DFT results

Ru(CH3)* → Ru* + CH3* on the Ru(0001) surface
functional: harmonic transition-state theory on optB88-vdW//rev-vdW-DF2
remark: the same calculation in rev-vdW-DF2 missed its lab check on barriers
base-10 logarithm of the forward reaction rate constant in s⁻¹ at 200 °C: 5.8
base-10 logarithm of the forward reaction rate constant in s⁻¹ at 300 °C: 6.9
base-10 logarithm of the forward reaction rate constant in s⁻¹ at 400 °C: 7.6
log10 of the reverse rate coefficient in s⁻¹ per surface site at 300 °C, for unit coverages of the reacting species: 8.1

one Ir atom on a free-standing 1H-WS2 sheet with an isolated W vacancy, where it lands
functional: r2SCAN+rVV10
remark: this method missed its lab check
absolute out-of-plane displacement from the sheet mid-plane: 0.25 Å